{"formula": "CH2C(N)NH2 adsorbed on Ni/Si-terminated NiSi(111)", "xc": "rev-vdW-DF2", "remark": "this method missed its lab check", "formation energy (gas-phase references: CH4, NH3, H2) [eV]": 1.21}
{"formula": "F at an interstitial site in amorphous In-Ga-Zn oxide (In:Ga:Zn = 2:1:2 at. ratio)", "case": "site of a threefold-coordinated fluoride anion at charge -1, F bound to Zn at 1.91 and 2.21 Å and In at 2.40 Å, EF at the bottom of the conduction band, ½F2 reference", "xc": "r2SCAN", "remark": "a learned potential made the glass; not checked against measurements; one site in one model", "formation energy of the defect in the -1 charge state [eV]": -3.03}
{"formula": "water molecule taken up intact or as two OH groups by an amorphous oxide of indium, gallium and zinc in the atomic ratio 2:3:1", "case": "at a site beside a void where it rests at charge 0 as two hydroxyls, with O bonded to Ga at 1.93 Å, In at 2.21 Å, and O bonded to Zn at 2.04 Å, In at 2.19 Å, Fermi level at the conduction band minimum, against water vapour", "xc": "r2SCAN", "remark": "a learned potential made the glass; not checked against measurements, and a related check on crystals missed; without dispersion; one site in one model", "formation energy of the defect in the 0 charge state [eV]": -1.81}
{"formula": "CH2CCH/Rh(211) adsorption system", "xc": "r²SCAN+rVV10//rev-vdW-DF2", "remark": "the same calculation in rev-vdW-DF2 missed its lab check; the slab's lower magnetic state isn't used", "formation energy ΔEf with respect to gaseous CH4 and H2 [eV]": 2.41}
{"formula": "V_O near the a-HfO2/a-In3GaZn2O8 interface", "case": "at a depth of 0.1 Å in amorphous HfO2 from interface 1, with 2 Hf and 1 Zn nearest neighbors, EF = E_VBM of a-In3GaZn2O8, relative to molecular O2", "xc": "HISS", "remark": "one site in one model; not converged with the cell's size; a lower structure may be missing; not checked against measurements", "formation energy, charge state +2 [eV]": -2.63}
{"formula": "CH3C(C)CH3/Ir(111) adsorption system", "xc": "rev-vdW-DF2", "remark": "this method missed its lab check", "formation energy ΔEf with respect to gaseous CH4 and H2 [eV]": 2.16}
{"formula": "substitutional Cl on the O site in amorphous In-Zn-O (In:Zn = 1:2)", "case": "substituting for O that had Zn neighbors at 1.92, 1.99 and 2.08 Å and one In at 2.10 Å, Fermi energy at the conduction band edge, with respect to ½Cl2 and ½O2", "xc": "r2SCAN", "remark": "a learned potential made the glass; not checked against measurements; one site in one model; the ion has left its site, so it's more like an interstitial near a neutral vacancy; in a larger cell the conduction band may take its electrons", "formation energy of the defect in the -1 charge state [eV]": 4.28}
{"formula": "chlorine substituting for oxygen in amorphous indium gallium zinc oxide (In:Ga:Zn = 5:1:3)", "case": "EF = E_CBM, chemical potentials from ½Cl2 and ½O2, O site with Zn–O bonds of 1.99 and 2.12 Å and In–O bonds of 2.08 and 2.19 Å before substitution", "xc": "DD-PBE0", "remark": "a learned potential made the glass; not checked against measurements; one site in one model; may include the glass's own relaxation; includes a lasting rearrangement of the glass", "formation energy of the defect in the -1 charge state [eV]": 3.29}
{"formula": "c-[CH2CHCHCHCHCH] adsorbed on Mo3Si(110) with Si termination", "xc": "optB88-vdW//rev-vdW-DF2", "remark": "the same calculation in rev-vdW-DF2 missed its lab check", "formation energy ΔEf with respect to gaseous CH4 and H2 [eV]": 5.39}
{"formula": "interstitial N2 in amorphous InGaZnO_x (In:Ga:Zn = 4:1:1)", "case": "void-adjacent sites (mean), Fermi energy at the CB minimum, w.r.t. N2 gas", "xc": "DD-PBE0", "remark": "a learned potential made the glass; not checked against measurements; without dispersion", "formation energy of the defect in the 0 charge state [eV]": 1.32}
{"formula": "CH3CH2CH2CH2/Ru(0001) adsorption system", "xc": "RPBE//rev-vdW-DF2", "remark": "the same calculation in rev-vdW-DF2 missed its lab check", "formation energy ΔEf with respect to gaseous CH4 and H2 [eV]": 3.42}
{"formula": "NH2/Mo(110) adsorption system", "xc": "rev-vdW-DF2", "remark": "this method missed its lab check", "formation energy ΔEf with respect to gaseous NH3 and H2 [eV]": -1.24}
{"formula": "near-interface O vacancy in SiO2/Si(001)", "case": "depth 3.1 Å from interface 2 into amorphous SiO2, site bonded to 2 Si, EF at VBM(Si), relative to gas-phase O2 molecules", "xc": "HISS", "remark": "one site in one model; not checked against measurements", "formation energy, charge state 0 [eV]": 5.93}
{"formula": "Cl_O defect in amorphous In2O3", "case": "O site, host d(O–In) = 2.06, 2.13, 2.21, 2.44 Å, EF = E_CBM, μ = ½E(Cl2) and ½E(O2)", "xc": "HSE06 (relaxed in HSE06)", "remark": "a learned potential made the glass; not checked against measurements; one site in one model", "formation energy of the defect in the +1 charge state [eV]": 1.49}
{"formula": "O_i defect in amorphous In-Zn oxide, cation ratio In:Zn = 1:1", "case": "at a site where it rests at charge 0 as a peroxide ion, with O bonded to Zn at 2.01 Å, Zn at 2.09 Å, In at 2.22 Å, and O bonded to In at 2.15 Å, In at 2.46 Å, Fermi level at the conduction band minimum, against ½O2", "xc": "r2SCAN", "remark": "a learned potential made the glass; not checked against measurements, and a related check on crystals missed; one site in one model", "formation energy of the defect in the 0 charge state [eV]": 0.73, "formation energy of the defect in the -2 charge state [eV]": -0.55}
{"formula": "an O vacancy near the interface of amorphous SiO2 on amorphous InGaZnO4", "case": "1.5 Å into the amorphous SiO2 from interface 2, at a site bonded to 2 Si, Fermi level at the VBM of amorphous InGaZnO4, against O2 molecules", "xc": "HISS", "remark": "one site in one model; includes a wider rearrangement of the stack; the carrier is trapped on other atoms nearby; a lower state of another sort isn't counted; not converged with the cell's size; not checked against measurements", "formation energy, charge state 0 [eV]": 5.05}
{"formula": "hexagonal Os", "sg": "P6_3/mmc", "case": "neutral single vacancy", "xc": "RPBE on r²SCAN geometries", "remark": "not checked against measurements", "formation energy [eV]": 3.08}
{"formula": "Mo(NH)(OH)/β-Mo2N(001) (mixed Mo/N termination)", "xc": "optB88-vdW//rev-vdW-DF2", "remark": "the same calculation in rev-vdW-DF2 missed its lab check", "formation energy taking Mo(s), NH3(g), H2O(g) and H2(g) as the reference states [eV]": -1.44}
{"formula": "Al(acac)I adsorbed on Al/Sc-terminated Al3Sc(111)", "case": "acac: acetylacetonate", "xc": "RPBE//rev-vdW-DF2", "remark": "the same calculation in rev-vdW-DF2 missed its lab check; some starts fell apart, so it may be short-lived", "formation energy (reference states: Al(s), CH4(g), H2O(g), HI(g), H2(g)) [eV]": 3.79}
{"formula": "CHC(C)NCHC/Ni(111) adsorption system", "xc": "rev-vdW-DF2", "remark": "this method missed its lab check", "formation energy (gas-phase references: CH4, NH3, H2) [eV]": 7.51}
{"formula": "CH2C adspecies on the Si-terminated (011) surface of PtSi (cell axes b < a < c)", "xc": "RPBE//rev-vdW-DF2", "remark": "the same calculation in rev-vdW-DF2 missed its lab check; the surface itself rearranges", "formation energy ΔEf with respect to gaseous CH4 and H2 [eV]": 3.42}
{"formula": "HfCp2 adsorbed on Si-terminated HfSi(210) (axes b < c < a)", "xc": "RPBE//rev-vdW-DF2", "remark": "the same calculation in rev-vdW-DF2 missed its lab check", "E_f [reference phases: Hf(s), CH4(g), H2(g)] [eV]": 12.03}
{"formula": "Ti(cyclo[CCHCHCHCHCH]) adsorbed on Al-terminated Al3Ti(110)", "xc": "RPBE//rev-vdW-DF2", "remark": "the same calculation in rev-vdW-DF2 missed its lab check", "E_f [reference phases: Ti(s), CH4(g), H2(g)] [eV]": 7.19}
{"formula": "an interstitial O2 molecule in amorphous In-Ga-Zn oxide (In:Ga:Zn = 10:1:1)", "case": "mean over sites beside voids, Fermi level at the conduction band minimum, against O2 gas", "xc": "r2SCAN", "remark": "a learned potential made the glass; not checked against measurements, and a related check on crystals missed; without dispersion", "formation energy of the defect in the 0 charge state [eV]": 0.77, "formation energy of the defect in the -1 charge state [eV]": 0.61, "formation energy of the defect in the -2 charge state [eV]": 0.42}
{"formula": "SiI3 adsorbed on Ni-terminated δ-Ni2Si(100) (axes b < a < c)", "xc": "RPBE//rev-vdW-DF2", "remark": "the same calculation in rev-vdW-DF2 missed its lab check; some starts fell apart, so it may be short-lived", "formation energy (gas-phase references: HI, SiH4, H2) [eV]": -3.34}
{"formula": "interstitial F in amorphous In-Ga oxide (In:Ga = 1:1)", "case": "at a site where it rests at charge -1 as a fluoride ion, with F bonded to Ga at 1.82 Å, In at 2.42 Å, Fermi level at the conduction band minimum, against ½F2", "xc": "HISS", "remark": "a learned potential made the glass; not checked against measurements; one site in one model; includes a lasting rearrangement of the glass", "formation energy of the defect in the -1 charge state [eV]": -3.64}
{"formula": "O2 as a molecular interstitial in an amorphous oxide with cation composition In:Ga = 2:1", "case": "at a site beside a void where it rests at charge 0 as a triplet O2 molecule, with O bonded to In at 2.40 Å, and O bonded to In at 2.63 Å, Fermi level at the conduction band minimum, against O2 gas", "xc": "HSE06 (relaxed in HSE06)", "remark": "a learned potential made the glass; not checked against measurements, and a related check on crystals missed; without dispersion; one site in one model", "formation energy of the defect in the -1 charge state [eV]": 0.17, "formation energy of the defect in the -2 charge state [eV]": -0.16}
{"formula": "a-InGaZnO4:F_i", "case": "mean over sites, Fermi level at the conduction band minimum, against ½F2", "xc": "HSE06", "remark": "a learned potential made the glass; not checked against measurements", "formation energy of the defect in the -1 charge state [eV]": -3.13}
{"formula": "CHCHO/Pt(111) adsorption system", "xc": "rev-vdW-DF2", "remark": "this method missed its lab check", "formation energy (gas-phase references: CH4, H2O, H2) [eV]": 2.48}
{"formula": "a Si vacancy near the interface of Si4O5N2 on Si(001)", "case": "8.9 Å into the Si from interface 2, at a site bonded to 4 Si, Fermi level at the VBM of Si, against Si", "xc": "HISS", "remark": "one site in one model; a nearby site is lower; a lower state of another sort isn't counted; not checked against measurements", "formation energy, charge state +1 [eV]": 4.33, "formation energy, charge state -1 [eV]": 5.64}
{"formula": "O monovacancy close to the am-Al2O3/beta-Ga2O3(-201) heterointerface", "case": "5.4 Å into the amorphous Al2O3 from interface 2, at a site bonded to 3 Al, Fermi level at the VBM of β-Ga2O3, against O2 molecules", "xc": "HISS", "remark": "one site in one model; not converged with the cell's size; a lower structure may be missing; not checked against measurements", "formation energy, charge state +2 [eV]": -4.11}
{"formula": "O_i defect in amorphous In-Zn oxide, cation ratio In:Zn = 5:1", "case": "at a site where it rests at charge 0 as a peroxide ion, with O bonded to In at 2.13 Å, In at 2.21 Å, and O bonded to In at 2.14 Å, In at 2.33 Å, In at 2.63 Å, Fermi level at the conduction band minimum, against ½O2", "xc": "HSE06", "remark": "a learned potential made the glass; not checked against measurements, and a related check on crystals missed; one site in one model", "formation energy of the defect in the 0 charge state [eV]": 0.94, "formation energy of the defect in the -2 charge state [eV]": 0.19}